Computed values

Calculations on the reaction Ti(dmae)* + Hdmae(g) → Ti(dmae)2* + H* (on O) (dmae = 2-dimethylaminoethoxide) at a top Ti atom (originally bonded to 5 O) on bare rutile TiO2(110) (1.15 nm² cell) with ωB97M-V//r²SCAN+rVV10 (remark: not checked against measurements; a state may be metastable; crowded by its periodic images; sensitive to the slab's thickness) yield a reaction energy for uptake of the ligand of -0.34 eV.
With ωB97M-V//r²SCAN+rVV10, we obtain for the reaction Sn(dmae)* + Hdmae(g) → Sn(dmae)2* + H* (on O) (dmae = 2-dimethylaminoethoxide) at a top Sn atom (originally bonded to 5 O) on bare rutile SnO2(110) (1.29 nm² cell) (remark: not checked against measurements; a state may be metastable; crowded by its periodic images; sensitive to the slab's thickness) a reaction energy for uptake of the ligand of -0.64 eV.
With ωB97M-V//r²SCAN+rVV10, we obtain for the reaction HfI3* + F* + SiI4(g) → HfI4* + SiFI3(g) at a top Hf atom (originally bonded to 6 F) on glassy HfOF₂ (1.39 nm² cell) (remark: not checked against measurements; a state may be metastable; one site of one small amorphous model) a reaction energy for uptake of the ligand of 0.18 eV.
Calculations on the reaction MnI* + Cl* + HI(g) → MnI2* + HCl(g) at a top Mn atom (originally bonded to 5 Cl) on (101̄4) MnCl₂ (1.58 nm² cell) with ωB97M-V//r²SCAN+rVV10 (remark: not checked against measurements) yield a reaction energy for uptake of the ligand of -0.11 eV.